Calculated properties

Compound; Space group; System; Theory; Result
C11H13ClN2O2; P2_1; -; r²SCAN+rVV10; "Vzz at the Cl nucleus 3.13 ×10²¹ V/m²; EFG asymmetry parameter η at the Cl site 0.93; Cl NQCC (absolute value) 6.17 MHz; highest Cl NQR frequency 3.51 MHz"
GdVO3; Pc; -; r²SCAN+U; "elastic stiffness constant C44 57.3 GPa; elastic stiffness constant C55 47.2 GPa; elastic stiffness constant C66 49.5 GPa; elastic stiffness constant C15 -4.3 GPa; elastic stiffness constant C25 -3.4 GPa; elastic stiffness constant C35 -1.8 GPa"
C8H5NO3; P2_1/c; -; r²SCAN+rVV10; "Vzz at the N nucleus 11.5 ×10²¹ V/m²; EFG asymmetry parameter η at the N site 0.82; N NQCC (absolute value) 5.69 MHz; highest N NQR frequency 5.44 MHz"
ordered Sr0.25Ca0.75SnO3; Pm; 119Sn Mössbauer spectrum; r²SCAN; average isomer shift relative to CaSnO3 or SnO2 0.07 mm/s
Ni2RhCu5; Pbam; -; r²SCAN; "avg. Bader charge (Ni) 0.00 e; avg. Bader charge (Rh) -0.35 e; avg. Bader charge (Cu) 0.07 e"
LiPd2S3; R-3m; -; r²SCAN with spin–orbit coupling; "VB spin splitting 0.00 meV; k-linear spin-splitting coefficient of the valence band 0.00 eV Å; spin-orbit-induced spin splitting in the conduction band 0.00 meV; linear spin-splitting coefficient of the conduction band 0.00 eV Å"
KTlBi; C2/m; -; r²SCAN+rVV10; ΔHf -0.33 eV per atom
calcium zirconium trioxide (CaZrO3); R3c; -; r²SCAN; me* 2.20 mₑ
Sr8Sb5At; I-4; 121Sb Mössbauer spectrum; r²SCAN+rVV10; average Mössbauer isomer shift (IS) referenced to InSb 1.46 mm/s
La2GaSbO7; Imma; -; r²SCAN; energy separation ΔE to the next valence band 0.06 eV
AgSc5Te8; F-43m; -; HSE; calculated Eg 1.41 eV
La3Rh4Ge4; I-43m; -; r²SCAN; "Ge 4s electron count per atom (filled states) 1.4; centroid of the occupied Ge 4s PDOS (EF = 0) -9.31 eV; Ge 4p electron count per atom (filled states) 2.7; centroid of the occupied Ge 4p PDOS (EF = 0) -3.40 eV"
Cr4Ga2CN; P-3m1; -; r²SCAN; "Vzz at the N nucleus 0.52 ×10²¹ V/m²; EFG asymmetry parameter η at the N site 0.07; N NQCC (absolute value) 0.259 MHz; highest N NQR frequency 0.199 MHz"
Mg2PdPt5; Pbam; -; r²SCAN; "wavelength at the reflectance minimum 620 nm; reflectivity at the bottom of the spectral dip 63 %"
ScPd7P2; I4/mmm; -; r²SCAN; "free-carrier plasma frequency 4.17 eV; rms electron group velocity at EF 5.15 ×10⁵ m/s; figure of merit ρ0λ 16.5 ×10⁻¹⁶ Ω m²; ωp,min 3.64 eV; maximum plasma energy ħω_p 4.41 eV; ρ0λ along the best axis 13.9 ×10⁻¹⁶ Ω m²"
Y2Co5Si4; Fmmm; -; r²SCAN; "Bader volume averaged over Y sites 14.6 Å³; Bader volume averaged over Co sites 14.7 Å³; Bader volume averaged over Si sites 13.7 Å³"
RhPdBi2; P-3m1; -; r²SCAN; resistivity–mean free path product along the worst axis 13.2 ×10⁻¹⁶ Ω m²
Ag8Ge; I4/mmm; -; r²SCAN; average interband dielectric loss factor ε″ over the 800–2500 nm band 60
Bi3AsO7; P-1; -; r²SCAN; "Bi 6s electron count per atom (filled states) 1.8; VBM-referenced center of mass of the occupied Bi 6s partial DOS -8.38 eV; Bi 6p electron count per atom (filled states) 1.4; VBM-referenced center of mass of the occupied Bi 6p partial DOS -3.92 eV; As 4s electron count per atom (filled states) 0.7; VBM-referenced center of mass of the occupied As 4s partial DOS -9.87 eV"
Zn2(PO4)F; C2/c; -; r²SCAN; volume 11.0 Å3/atom
YNi3Ge2; C2/m; -; r²SCAN; "Ge 4p electron count per atom (filled states) 3.2; centroid of the occupied Ge 4p PDOS (EF = 0) -3.69 eV"
CuFeCr4Se8; F-43m; -; r²SCAN; "site-resolved magnetic moment (Cu) -0.13 μB; site-resolved magnetic moment (Fe) -3.52 μB; site-resolved magnetic moment (Cr) 2.86 μB"
La8RuIr2Pd; P2/m; 99Ru Mössbauer spectrum; r²SCAN; "δ(Ru) relative to metallic Ru 0.42 mm/s; Mössbauer quadrupole coupling of ruthenium -0.52 mm/s; Vzz at the Ru nucleus -6.74 ×10²¹ V/m²; EFG asymmetry parameter η at the Ru site 0.34"
Y6ScAl2; C2/m; -; r²SCAN; "avg. Bader charge (Y) 0.56 e; avg. Bader charge (Sc) 1.01 e; avg. Bader charge (Al) -2.09 e"
Mo5Ge3C; P6_3/mcm; -; r²SCAN; "elastic stiffness constant C11 369 GPa; elastic stiffness constant C12 181 GPa; elastic stiffness constant C13 148 GPa; elastic stiffness constant C33 349 GPa; elastic stiffness constant C44 97.2 GPa"
Ni4Pd4Pt; I4/mmm; -; r²SCAN; "minimum nickel–palladium bond distance d_min 2.61 Å; minimum palladium–platinum bond distance d_min 2.63 Å"
La3NTeSe; P21/m; -; r²SCAN+rVV10; "Vzz at the N nucleus -1.05 ×10²¹ V/m²; EFG asymmetry parameter η at the N site 0.10; N NQCC (absolute value) 0.518 MHz; highest N NQR frequency 0.402 MHz; Vzz at the Te nucleus 5.69 ×10²¹ V/m²; EFG asymmetry parameter η at the Te site 0.23"
Bi3B6O14; P1; -; r²SCAN shifted to the HSE06 gap; "n(0) 2.53; electronic part of the relative permittivity (εel) 6.39; RI at 589 nm 1.58; long-wavelength refractive-index anisotropy 0.678; birefringence (λ = 589 nm) 0.753; direct absorption edge (α = 1 μm⁻¹) 1.07 eV"
C18H22CuN4O8S2; P-1; -; r²SCAN+rVV10; "valence band edge splitting ΔEv between spin channels 1.09 eV; CBM offset between the two spin channels 0.00 eV"
ZnInBrCl2; P2_1/m; -; r²SCAN+rVV10; ΔHf -1.12 eV per atom
ScVRh4Ga2; P4/mmm; -; r²SCAN; "absorption cross section per particle volume (C_abs/V) for a small sphere immersed in water, 400 to 700 nm 12 μm²/μm³; absorption cross section per particle volume (C_abs/V) for a small sphere immersed in water, 700 to 1350 nm 5.0 μm²/μm³"
Mg14ZnCoO16; Pmmm; -; r²SCAN+U; "Co NQCC (absolute value) 109 MHz; highest Co NQR frequency 23.3 MHz"